First-principles data

Formula  Case  Theory  Remark  Result
W(110) substrate with a pseudomorphic Cu coating  -  r²SCAN+rVV10 in VASP  this method missed its lab check on wetting  E<sub>b</sub> per atom at 1 ML vs. free atoms (positive = bound) 4.38 eV; energy change per atom on swapping the first monolayer with the substrate's outermost layer 1.43 eV
pristine surface of amorphous InGaZnO<sub>4</sub>  F atom (bonded to B; one of 2 alike) of intact adsorbed BF3, adsorbed at a surface density of 0.86 × 10¹⁴ per cm²  r²SCAN on r²SCAN+rVV10 geometries  one small patch, and a learned potential made the glass  ground-state Bader charge of F -0.83 e; Bader charge on core-ionised F, counting the hole's positive charge 0.01 e; change in adsorbate Bader electron population from the ground state to the core-hole state (overestimates electron transfer) 0.13; peak-to-peak variation of the initial-state fluorine 1s shift among like atoms 0.09 eV
Zr-doped In<sub>2</sub>O<sub>3</sub> (Ia-3, 6.25% of In sites substituted, 1.9×10²¹ cm⁻³)  periodic array of neutral dopants, site beside 6 O, at the undoped r2SCAN lattice, a competing form, moved to the site beside 6 O, site symmetry -3  r²SCAN  not checked against measurements  energy relative to the preferred form with site symmetry 2 0.22 eV; avg. NN bond length at the Zr atom 2.115 angstrom; deviation of the zirconium position from the ideal site 0.00 angstrom
amorphous SiO<sub>2</sub> slab bearing 1.4 free OH groups per square nanometer  one impact of a neutral 25 eV Ar atom, normal incidence, impact parameters 0.34 Å to O (0.6 Å deep) and 1.46 Å to Si (1.2 Å deep), slab at 0 K, depth measured from the topmost host atom, positive inward  r²SCAN molecular dynamics  one trajectory, not a mean; a learned potential made the glass  distance between the projectile and the closest atom at time 1.2 fs 3.33 angstrom; distance between the projectile and the closest atom at time 7.1 fs 2.69 angstrom; distance between the projectile and the closest atom at time 13.1 fs 2.07 angstrom; distance between the projectile and the closest atom at time 19.8 fs 1.66 angstrom; distance between the projectile and the closest atom at time 21.3 fs 1.67 angstrom; distance between the projectile and the closest atom at time 32 fs 2.05 angstrom
single Au atom on freestanding 1H-MoS<sub>2</sub> monolayer with an S divacancy formed by removing the top and bottom S atoms of one column  -  HSE06+rVV10 on r²SCAN+rVV10 geometries  the same calculation in r2SCAN+rVV10 missed its lab check  maximum binding energy over all sites, relative to the free atom (positive = bound) 3.17 eV; energy of the transition state for crossing the sheet, with the free atom as zero -0.09 eV; energy of the lowest-energy site referenced to the adatom on the pristine sheet -2.37 eV; E<sub>TS</sub> for penetration vs. adatom on the pristine sheet 0.71 eV
W native oxide, modeled as a-WO<sub>3</sub> with 4.1 OH/nm²  reaction O-[C3H9Si]* + HfCl4 → O-HfCl3* + [C3H9Si]Cl at a full inhibitor layer of (dimethylamino)trimethylsilane (bound by SiMe3(NMe2) + H* → SiC3H9* + C2H7N; 2.7 per nm²), supercell area of 1.46 nm²  optB88-vdW//r²SCAN+rVV10  not checked against measurements; from a constrained structure, not a true saddle; one patch of a glass that a learned potential made  transition-state energy relative to the separated reactants 1.64 eV; surface reaction barrier starting from the adsorbed state 2.18 eV
SiHF* → SiH* + F* step on ruthenium/silicon-terminated CsCl-type RuSi(110)  -  harmonic transition-state theory on optB88-vdW//rev-vdW-DF2  the same calculation in rev-vdW-DF2 missed its lab check on barriers; the saddle has no imaginary mode on a rigid slab  log10 of the forward rate constant in s⁻¹ at 200 °C 5.5; log10 of the forward rate constant in s⁻¹ at 300 °C 6.7; log10 of the forward rate constant in s⁻¹ at 400 °C 7.6; lg(k<sub>rev</sub>/s⁻¹) at 300 °C, site-normalised, unit coverages 12.5
organosilicate glass (SiCOH) with CH2 as a quarter of its bridges (modelled as Si32C16O48H32)  one Ar atom, at one cell's bottleneck, centred 1.65 Å from the nearest atom of the undisturbed glass, closest contact Ar to H 2.33 Å  transition-state theory on r²SCAN+rVV10  not checked against measurements; the glass is a bond-switching model; uncertain by an order of magnitude or more; a real film may be far more permeable  log10 of that cell's dilute-gas permeability in mol/(m s Pa) at 200 °C -17.3; log10 of that cell's dilute-gas permeability in mol/(m s Pa) at 400 °C -16.3